{"formula": "Be2GaTi3", "sg": "P-3m1", "case": "neutral Ga-on-Be antisite defect, 36-atom cell", "xc": "r2SCAN", "mean outward relaxation of the nearest neighbours around the defect [Å]": 0.036, "maximum host-atom displacement [Å]": 0.572}
{"formula": "Ru3Rh", "sg": "P-6m2", "case": "neutral Rh vacancy, 36-atom cell", "xc": "r2SCAN", "mean outward relaxation of the nearest neighbours around the defect [Å]": -0.026, "maximum host-atom displacement [Å]": 0.035}
{"formula": "ordered Ta5Ge1.5Si1.5", "sg": "Fmm2", "case": "neutral Ta vacancy (next to 2 Ge, 3 Si and 6 Ta), 32-atom cell", "xc": "PBE", "mean outward relaxation of the nearest neighbours around the defect [Å]": -0.050, "maximum host-atom displacement [Å]": 0.391}
{"formula": "FePd", "sg": "R-3m", "case": "neutral Fe-on-Pd antisite defect, 32-atom cell", "xc": "PBE", "mean outward relaxation of the nearest neighbours around the defect [Å]": -0.035, "maximum host-atom displacement [Å]": 0.053}
{"formula": "WSiC2", "sg": "P63mc", "case": "neutral Si-on-C antisite (next to 1 Si and 3 W), 32-atom cell", "xc": "PBEsol", "mean outward relaxation of the nearest neighbours around the defect [Å]": 0.358, "maximum host-atom displacement [Å]": 0.666}
{"formula": "Ge3Sb2Se3Te3", "sg": "Cm", "case": "neutral Te vacancy (next to 2 Ge and 3 Sb), 33-atom cell", "xc": "r2SCAN", "mean outward relaxation of the nearest neighbours around the defect [Å]": -0.308, "maximum host-atom displacement [Å]": 1.347}
{"formula": "C3Si2", "sg": "R3m", "case": "neutral C vacancy (site 3 of 6), 40-atom cell", "xc": "PBEsol", "mean outward relaxation of the nearest neighbours around the defect [Å]": 0.143, "maximum host-atom displacement [Å]": 0.537}
{"formula": "O2TeY2", "sg": "I4/mmm", "case": "neutral O vacancy, 25-atom cell", "xc": "r2SCAN", "mean outward relaxation of the nearest neighbours around the defect [Å]": 0.029, "maximum host-atom displacement [Å]": 0.036}
{"formula": "CdO4Sc2", "sg": "Fd-3m", "case": "neutral Sc-on-Cd antisite defect, 28-atom cell", "xc": "r2SCAN", "mean outward relaxation of the nearest neighbours around the defect [Å]": -0.157, "maximum host-atom displacement [Å]": 0.158}
{"formula": "Al3Ga2InN6", "sg": "Cm", "case": "neutral N vacancy (site 2 of 6), 36-atom cell", "xc": "PBE", "mean outward relaxation of the nearest neighbours around the defect [Å]": 0.006, "maximum host-atom displacement [Å]": 0.136}
{"formula": "AgCa", "sg": "Cmcm", "case": "neutral Ca vacancy, 24-atom cell", "xc": "PBE", "mean outward relaxation of the nearest neighbours around the defect [Å]": 0.033, "maximum host-atom displacement [Å]": 0.108}
{"formula": "AlC2GaTi4", "sg": "P-6m2", "case": "neutral Ti-on-Ga antisite defect, 32-atom cell", "xc": "PBE", "mean outward relaxation of the nearest neighbours around the defect [Å]": 0.008, "maximum host-atom displacement [Å]": 0.047}
{"formula": "CrFeO3", "sg": "R-3", "case": "neutral Cr vacancy, 40-atom cell", "xc": "PBEsol", "mean outward relaxation of the nearest neighbours around the defect [Å]": 0.178, "maximum host-atom displacement [Å]": 0.205}
{"formula": "AsIn4P2Sb", "sg": "R3m", "case": "neutral P vacancy (site 2 of 2), 32-atom cell", "xc": "PBE", "mean outward relaxation of the nearest neighbours around the defect [Å]": -0.280, "maximum host-atom displacement [Å]": 0.661}
{"formula": "YLuTa2O8", "sg": "C2", "case": "neutral Lu-on-Ta antisite (site 1 of 2), 24-atom cell", "xc": "PBE", "mean outward relaxation of the nearest neighbours around the defect [Å]": 0.225, "maximum host-atom displacement [Å]": 0.267}
{"formula": "MoSSe3W", "sg": "P3m1", "case": "neutral W vacancy, 24-atom cell", "xc": "r2SCAN+D3(BJ)", "mean outward relaxation of the nearest neighbours around the defect [Å]": -0.016, "maximum host-atom displacement [Å]": 0.097}
{"formula": "Sb2SeTe2", "sg": "P1", "case": "neutral Te vacancy (site 1 of 4), 30-atom cell", "xc": "r2SCAN+D3(BJ)", "mean outward relaxation of the nearest neighbours around the defect [Å]": -0.194, "maximum host-atom displacement [Å]": 0.621}
{"formula": "Pt3S2Se4", "sg": "C2/m", "case": "neutral Se vacancy (site 1 of 2), 27-atom cell", "xc": "PBE+D3(BJ)", "mean outward relaxation of the nearest neighbours around the defect [Å]": -0.026, "maximum host-atom displacement [Å]": 0.065}
{"formula": "L10 AlTi", "case": "neutral Al vacancy, 32-atom cell", "xc": "PBE", "mean outward relaxation of the nearest neighbours around the defect [Å]": 0.004, "maximum host-atom displacement [Å]": 0.005}
{"formula": "AgAu2Pt3", "sg": "Amm2", "case": "neutral Au vacancy (site 1 of 2), 36-atom cell", "xc": "PBEsol", "mean outward relaxation of the nearest neighbours around the defect [Å]": -0.054, "maximum host-atom displacement [Å]": 0.092}
{"formula": "WMo3S6Se2", "sg": "P3m1", "case": "neutral S-on-Se antisite (next to 3 Mo), 36-atom cell", "xc": "PBE+D3(BJ)", "mean outward relaxation of the nearest neighbours around the defect [Å]": -0.030, "maximum host-atom displacement [Å]": 0.031}
{"formula": "O4PtRu", "sg": "Cmmm", "case": "neutral Pt vacancy, 24-atom cell", "xc": "PBEsol", "mean outward relaxation of the nearest neighbours around the defect [Å]": 0.093, "maximum host-atom displacement [Å]": 0.113}
{"formula": "fluorite-type CoSi2", "sg": "Fm-3m", "case": "neutral Co-on-Si antisite defect, 48-atom cell", "xc": "PBE", "mean outward relaxation of the nearest neighbours around the defect [Å]": -0.003, "maximum host-atom displacement [Å]": 0.019}
{"formula": "RuNiAgAl2", "sg": "I4mm", "case": "neutral Al-on-Ag antisite, 25-atom cell", "xc": "PBE", "mean outward relaxation of the nearest neighbours around the defect [Å]": -0.030, "maximum host-atom displacement [Å]": 0.123}
{"formula": "InS", "sg": "R3m", "case": "neutral In vacancy (site 2 of 2), 28-atom cell", "xc": "PBE+D3(BJ)", "mean outward relaxation of the nearest neighbours around the defect [Å]": -0.446, "maximum host-atom displacement [Å]": 1.411}
{"formula": "Mo4SSeTe6", "sg": "P3m1", "case": "neutral S-on-Te antisite defect (site 4 of 6), 36-atom cell", "xc": "rev-vdW-DF2", "mean outward relaxation of the nearest neighbours around the defect [Å]": -0.103, "maximum host-atom displacement [Å]": 0.103}
{"formula": "Br4LiSb", "sg": "R-3m", "case": "neutral Sb-on-Li antisite defect, 24-atom cell", "xc": "PBE+D3(BJ)", "mean outward relaxation of the nearest neighbours around the defect [Å]": 0.041, "maximum host-atom displacement [Å]": 0.106}
{"formula": "Y2Ru3Ni", "sg": "R-3m", "case": "neutral Ni vacancy, 24-atom cell", "xc": "PBEsol", "mean outward relaxation of the nearest neighbours around the defect [Å]": 0.029, "maximum host-atom displacement [Å]": 0.054}
{"formula": "calcite CCaO3", "case": "neutral C vacancy, 40-atom cell", "xc": "r2SCAN", "mean outward relaxation of the nearest neighbours around the defect [Å]": -0.143, "maximum host-atom displacement [Å]": 0.403}
{"formula": "AlGaO3", "sg": "R32", "case": "neutral Al vacancy, 40-atom cell", "xc": "r2SCAN", "mean outward relaxation of the nearest neighbours around the defect [Å]": 0.176, "maximum host-atom displacement [Å]": 0.251}
{"formula": "C54-Si2Ti", "case": "neutral Si vacancy, 36-atom cell", "xc": "PBEsol", "mean outward relaxation of the nearest neighbours around the defect [Å]": -0.026, "maximum host-atom displacement [Å]": 0.110}
{"formula": "GeN4Si2", "sg": "I-42d", "case": "neutral Si vacancy, 28-atom cell", "xc": "PBE", "mean outward relaxation of the nearest neighbours around the defect [Å]": 0.110, "maximum host-atom displacement [Å]": 0.159}